DD-PBE0 gives oxygen vacancy in 2:1:1 amorphous In-Ga-Zn oxide (In:Ga:Zn cation ratio) (171-atom sample no. 2, Fermi level at the conduction band minimum, against ½O2) (remark: a learned potential made the glass; not checked against measurements; corrected for the glass's own relaxation) a combined formation (lowest) and long-range migration energy, E_f + Eb, in the +2 charge state of 3.70 eV.

HSE06 on r2SCAN geometries predicts that an O atom (neighbours Ga at 1.81 Å (which has 3 O), Ga at 1.92 Å (6 O), Ga at 1.94 Å (5 O); 3.24 Å from the defect) at an O vacancy (charge +1; the missing O was bonded to 1 In, 2 Ga and 1 Zn; nearest metals Ga at 1.7 Å, Zn at 2.0 Å, Ga at 2.3 Å, In at 2.4 Å and Ga at 3.5 Å) in a-InGaZnO (In:Ga:Zn = 1:4:1) (remark: not checked against measurements; a learned potential made the glass; this form is never the stable one in HSE06) has an oxygen-17 isotropic hyperfine coupling (HFC) of -26.4 MHz, a smallest-magnitude ¹⁷O A-tensor principal component of -17.0 MHz, a principal ¹⁷O HFCC (middle in magnitude) of -17.5 MHz and a principal ¹⁷O HFCC (largest in magnitude) of -44.7 MHz.

transition-state theory on rev-vdW-DF2//r2SCAN+rVV10 gives the reaction AcOH → OAc* + H* (by O-H scission; AcOH = acetic acid) on bare W(110) (1.13 nm² cell, gas at 10 Pa) (remark: this method missed its lab check on sticking probabilities; with estimated vibrations) a log10 kr (reverse reaction, kr in s⁻¹) at 250 °C of -1.8 and a log10 of the reactive sticking coefficient at 250 °C of 0.0.

DFT (PBEsol) predicts that the band of the symmetric N-C stretch of CH3 bonded to N (mixed with the rock of CH3 bonded to N; 3 modes per cell) at the reacting site after the step Ge-H* + Hf(NMe2)4 → Ge-Hf(NMe2)3* + HNMe2 on Ge(100)-(2×1), with one H on each dimer atom (1.3 nm² cell) (remark: the product may have lower forms) has a mean internuclear distance r of the bonds taking part in the stretch of 1.446 angstrom.

a collision-limit estimate on ωB97M(2)//PBE0-D3(BJ) predicts that the gas-phase reaction BiMe2(iBu) → BiMe2 + iBu (remark: not checked against measurements) has a maximum possible log10 k∞ at 200 °C, k∞ in s⁻¹ of -3.6, a maximum possible log10 k∞ at 300 °C, k∞ in s⁻¹ of 0.5 and a maximum possible log10 k∞ at 400 °C, k∞ in s⁻¹ of 3.3.

DFT-LDA predicts that brookite TiO2 with 4 La for Ti and 2 O vacancies in 8 formula units (lowest arrangement found, stress-free) (remark: the same calculation in r2SCAN+rVV10 missed its lab check; the rutile cell is probably only metastable; the rutile cell is partly reconstructed; the brookite cell is probably only metastable; the brookite cell is partly reconstructed; these methods wrongly put other TiO2 phases below rutile; the brookite cell's phonons weren't tested) has an energy with the rutile phase taken as zero of -42.7 meV per formula unit.

CCSD(T)//ωB97X-D3(BJ) gives gaseous MoBr3 (name: molybdenum tribromide) (remark: not checked against measurements) a VIE of 8.72 eV, an adiabatic ionisation energy of 8.64 eV, a vertical electron affinity of 2.08 eV, an adiabatic electron affinity of 2.74 eV and a negative-ion vertical detachment energy of 3.22 eV.

r2SCAN ΔSCF gives an In atom (with a share of the trapped electrons; neighbours O at 2.08, 2.12, 2.29 and 2.45 Å; nearest metal In at 2.75 Å; 1.55 Å from the defect) at an O vacancy (charge 0; the missing O was bonded to 2 In and 1 Ga; nearest metals In at 1.5 Å, In at 2.0 Å, Ga at 2.9 Å, Ga at 3.2 Å and In at 3.2 Å) in amorphous InGaZnO4 of low density (5.53 g/cm³) (remark: not checked against measurements; a learned potential made the glass) a core-electron binding energy shift ΔCEBE of In 3d from the In mean in the defect-free film of -0.27 eV.

DFT (r2SCAN) predicts that slip along [100] on the (001) plane of CoSi₂ (Fm3̄m, cubic) (between atomic planes 1.33 Å apart) (remark: not checked against measurements) has a γus (normal relaxation only) of 2098 mJ/m², a normalised shear displacement at the peak of the γ-line, out-of-plane relaxation only of 0.27 and a maximum restoring stress, relaxation along the plane normal only of 23.72 GPa.

harmonic transition-state theory on optB88-vdW//rev-vdW-DF2 predicts that the reaction CH₃CHC* → CH₂CHC* + H* on Ru/Si-terminated CsCl-type RuSi(110) (remark: the same calculation in rev-vdW-DF2 missed its lab check on barriers) has a log10 kf(200 °C) in s⁻¹ of -0.7, a log10 kf(300 °C) in s⁻¹ of 1.7, a log10 kf(400 °C) in s⁻¹ of 3.4 and a log10 of the reverse rate constant in s⁻¹ at 300 °C, per site at unit coverages of 5.1.

HSE06 on r2SCAN geometries predicts that C-doped Si₃Ge (P-4m2, 2.08% of Si sites substituted, 7.5×10²⁰ cm⁻³) (ordered alloy, periodic array of neutral dopants, site beside 4 Si, at the undoped r2SCAN lattice, site symmetry -42m, no spin-orbit coupling) (remark: not checked against measurements; another form is close in energy, and other methods may prefer it) has an EV(doped) − EV(undoped) with the host cores aligned of -0.004 eV, a remaining spectral weight at the top of the valence band of 96 %, a fraction of the valence band edge state on carbon of 1.5 %, a change in CBM energy due to doping, with the host atom cores as reference of -0.021 eV, a fraction of spectral weight preserved at the conduction band edge of 98 % and a fraction of the conduction band edge state on carbon of 0.0 %.

rev-vdW-DF2 predicts that the reaction TiCp(NH)Cl2* → TiCpCl2* + NH* on N/Ti-terminated TiN(100) (remark: this method puts whole depositions too far uphill) has a reaction energy with each species adsorbed separately of 0.63 eV.